Simulation summary

We ran r2SCAN + Landauer transport on the (11-23) boundary between twin-related grains of WC-type MoP (remark: this method missed its lab check on pure metals' clean boundaries) and found that its RA product is 1.65 fΩ m², its electron reflection coefficient R (mean) is 54.2 % and its Landauer conductance per unit area is 0.3286 ×10¹⁵ S/m².
We ran r2SCAN + Landauer transport on the asymmetric 64° grain boundary (7 -5 10)/(3 -1 22) in C11b MoSi2 (remark: this method missed its lab check on pure metals' clean boundaries; sensitive to the cell, as the crystal has few channels) and found that its RA product is 19.4 fΩ m², its mean reflection coefficient for electrons arriving from the (7 -5 10) grain is 71.1 %, its mean reflection coefficient for electrons arriving from the (3 -1 22) grain is 72.1 % and its Landauer conductance per unit area is 0.03687 ×10¹⁵ S/m².
When the fcc Rh(111) / 2 atomic planes of bcc Mo(110) / fcc Rh(111) junction (listed from the bottom up, matched at 6:5:6 surface cells, strained by up to 3%, each crystal's close-packed rows turned from the last one's by 19° then 19°, the two leads twinned) is calculated with LAK + Landauer transport (remark: the same calculation in r2SCAN missed its lab check on sharp joins of pure metals; an idealized interface), the RA product is 1.14 fΩ m², the electron reflection coefficient R (mean) is 72.0 % and the Landauer conductance per unit area is 0.6336 ×10¹⁵ S/m².
We ran r2SCAN + Landauer transport on the asymmetric 22° (10 -9 -1 7)/(5 -11 6 7) grain boundary in hcp Ru (remark: this method missed its lab check) and found that its RA product is 0.662 fΩ m², its mean reflection coefficient for electrons arriving from the (10 -9 -1 7) grain is 50.7 %, its mean reflection coefficient for electrons arriving from the (5 -11 6 7) grain is 51.9 % and its Landauer conductance per unit area is 0.7742 ×10¹⁵ S/m².
When the [010]-tilt symmetric (103) grain boundary in WSi2 (C11b structure) is calculated with LAK + Landauer transport (remark: the same calculation in r2SCAN missed its lab check on pure metals' clean boundaries; sensitive to the cell, as the crystal has few channels), the RA product is 6.65 fΩ m², the electron reflection coefficient R (mean) is 49.7 % and the Landauer conductance per unit area is 0.07480 ×10¹⁵ S/m².
When the metal-to-metal interface of bcc Mo(110) with an interfacial F dose of 12.5 × 10¹⁴ at/cm² (listed from the bottom up, close-packed rows parallel) is calculated with PBEsol + Landauer transport (remark: the same calculation in r2SCAN missed its lab check on sharp joins of pure metals; an idealized interface; a lower structure may exist), the RA product is 1.28 fΩ m², the electron reflection coefficient R (mean) is 60.4 % and the Landauer conductance per unit area is 0.4724 ×10¹⁵ S/m².
When the Σ79 (10 7 3)[-111] symmetric tilt grain boundary in fcc Cu is calculated with LAK + Landauer transport (remark: the same calculation in r2SCAN missed its lab check), the RA product is 0.149 fΩ m², the electron reflection coefficient R (mean) is 14.6 % and the Landauer conductance per unit area is 0.9799 ×10¹⁵ S/m².
We ran r2SCAN + Landauer transport on the planar fault with fault vector ≈ [0.28 -0.32 0.39] obtained by relaxing the 1/2[1 -1 1](2 3 1) APB in CsCl-type IrAl (remark: this method missed its lab check on pure metals' clean boundaries; it slid to another displacement vector as it relaxed; may not be converged) and found that its RA product is 5.23 fΩ m², its electron reflection coefficient R (mean) is 62.0 % and its Landauer conductance per unit area is 0.1184 ×10¹⁵ S/m².
We ran r2SCAN + Landauer transport on the bcc Mo(110) / bcc W(110) junction (mean of 3 small samples, listed from the bottom up, strained by up to 0.3%, close-packed rows parallel, with about 50% of the atoms exchanged at random between the two interfacial planes) (remark: this method missed its lab check on sharp joins of pure metals; the mixing is imposed, and needn't be stable) and found that its RA product is 0.277 fΩ m².
When the Σ41 (338)[1-10] symmetric tilt grain boundary in bcc Nb is calculated with PBEsol + Landauer transport (remark: the same calculation in r2SCAN missed its lab check), the RA product is 0.607 fΩ m², the electron reflection coefficient R (mean) is 53.7 % and the Landauer conductance per unit area is 0.8857 ×10¹⁵ S/m².
When the B20 CoSi(001) / 7 atomic planes of Ta-terminated rock-salt TaN(111) / B20 CoSi(001) junction (listed from the bottom up, matched at 5:12:5 surface cells, strained by up to 2.7%, each crystal's close-packed rows turned from the last one's by 7° then 7°) is calculated with r2SCAN + Landauer transport (remark: this method missed its lab check on sharp joins of pure metals; an idealized interface; may not be converged; sensitive to the cell, as the crystal has few channels), the RA product is 52.2 fΩ m², the electron reflection coefficient R (mean) is 78.3 % and the Landauer conductance per unit area is 0.01500 ×10¹⁵ S/m².
When the Σ57 (445)[1-10] symmetric tilt grain boundary in fcc Al is calculated with LAK + Landauer transport (remark: the same calculation in r2SCAN missed its lab check), the RA product is 0.297 fΩ m², the electron reflection coefficient R (mean) is 28.9 % and the Landauer conductance per unit area is 0.9736 ×10¹⁵ S/m².
We ran LAK + Landauer transport on the fcc Ag Σ3 [1-10] ATGB with (771)/(113) planes (remark: the same calculation in r2SCAN missed its lab check) and found that its RA product is 0.0877 fΩ m², its mean reflection coefficient for electrons arriving from the (771) grain is 9.00 %, its mean reflection coefficient for electrons arriving from the (113) grain is 5.46 % and its Landauer conductance per unit area is 0.8248 ×10¹⁵ S/m².
When the MnP-type NiSi(010) / 12.3 C atoms per nm² / MnP-type NiSi(010) junction (listed from the bottom up, close-packed rows parallel) is calculated with r2SCAN + Landauer transport (remark: this method missed its lab check on sharp joins of pure metals; an idealized interface; a lower structure may exist), the RA product is 2.16 fΩ m², the electron reflection coefficient R (mean) is 54.7 % and the Landauer conductance per unit area is 0.2527 ×10¹⁵ S/m².
We ran r2SCAN + Landauer transport on the Σ3 (441)/(225)[1-10] asymmetric tilt grain boundary in CsCl-type NiAl (remark: this method missed its lab check on pure metals' clean boundaries; a lower structure may exist) and found that its RA product is 0.725 fΩ m², its mean reflection coefficient for electrons arriving from the (441) grain is 43.2 %, its mean reflection coefficient for electrons arriving from the (225) grain is 42.6 % and its Landauer conductance per unit area is 0.5912 ×10¹⁵ S/m².
We ran r2SCAN + Landauer transport on the fcc Rh Σ3 [1-10] ATGB with (55-7)/(-1-13) planes (remark: this method missed its lab check) and found that its RA product is 0.353 fΩ m², its mean reflection coefficient for electrons arriving from the (55-7) grain is 43.3 %, its mean reflection coefficient for electrons arriving from the (-1-13) grain is 46.3 % and its Landauer conductance per unit area is 1.269 ×10¹⁵ S/m².